DFT results

compound  symmetry  method  energy of formation [eV per atom]
Sr₄Cu₃Zn  No. 187  DFT-r2SCAN  -0.1